- Sc$_{3}$LaAs$_{4}$S$_{4}$ (Pm): M08-SO calculated energy gap 2.49 eV
- Mo$_{3}$TiSe$_{6}$Te$_{2}$ (Imm2), biaxially strained by +2.25% in the (010) plane, cell otherwise fixed: rev-vdW-DF2 calculated energy gap 0.00 eV
- Sr2AgCuS2F2 (P-4m2): HSE calculated energy gap 2.48 eV
- C$_{4}$H$_{12}$Cl$_{2}$PtS$_{2}$ (P2$_{1}$/c), at 1.5 GPa: LDA calculated energy gap 2.46 eV
- NaSrSnNbO6 (F-43m): AM05 calculated energy gap 3.54 eV
- ordered Mg$_{0.2}$Cd$_{0.8}$S$_{0.6}$Te$_{0.1}$Se$_{0.3}$ (Pm), at 2 GPa: rev-vdW-DF2 calculated energy gap 0.71 eV
- CrP$_{2}$ (chromium diphosphide) (P6$_{3}$/mmc): B3LYP calculated energy gap 1.18 eV
- MgCdSn2Sb4 (I-4), on the lattice of MgZnSn2Sb4: HSE calculated energy gap 0.82 eV
- CdZnPbHgS$_{4}$ (Cm): HSE calculated energy gap 2.04 eV
- AlSCl (P2$_{1}$/m): LDA calculated energy gap 3.46 eV
- Ag$_{4}$In$_{3}$Sn$_{3}$ intermetallic (P3m1): BEEF-vdW calculated energy gap 0.00 eV
- BaPbSnO4 (Cmc21): GW (G0W0@HSE06) calculated energy gap 4.46 eV
- GaO (gallium(II) oxide) (P4$_{1}$2$_{1}$2): LDA calculated energy gap 3.63 eV
- WC-type tantalum(III) nitride, biaxially strained by -1.2% in the (10-10) plane: HSE03 calculated energy gap 0.00 eV; vs experiment: unstrained TaN (ε, hexagonal B35): band gap = 0 eV (a metal, no gap)
- C$_{4}$H$_{5}$N$_{3}$Se$_{5}$ (P-1): HSE06+D3(BJ) calculated energy gap 1.82 eV
- C$_{10}$H$_{8}$N$_{2}$S (P-1): HSE06+D3(BJ) calculated energy gap 4.07 eV
- sodium lithium rhodium sulfide NaLi$_{2}$Rh$_{3}$S$_{6}$ (R-3), -0.8% strain applied along the [0001] axis: vdW-DF-cx calculated energy gap 0.93 eV
- V$_{2}$MnRu$_{3}$ intermetallic (P4/mmm): AM05+SOC (remark: not the ground state) calculated energy gap 0.00 eV
- VPt2S6 (P-3m1): HSE12s calculated energy gap 0.00 eV
- Rb2MgIBr3 (Immm): GGA-PBEsol calculated energy gap 3.36 eV
- CdLaPS (R-3m), sheared by +3.6% between the [0001] and [1-100] axes: GGA-PBEsol calculated energy gap 0.63 eV
- bismuth hafnium oxide Bi$_{12}$HfO$_{20}$ (I23), biaxially strained by +3.6% in the (001) plane, cell otherwise fixed: HSE calculated energy gap 3.51 eV
- cesium lithium iodide CsLi$_{2}$I$_{3}$ (P-4m2): GGA-PBEsol calculated energy gap 4.02 eV
- platinum vanadium sulfide PtV$_{2}$S$_{6}$ (C2/m), +2% strain applied along the [010] axis: HSE12 calculated energy gap 0.00 eV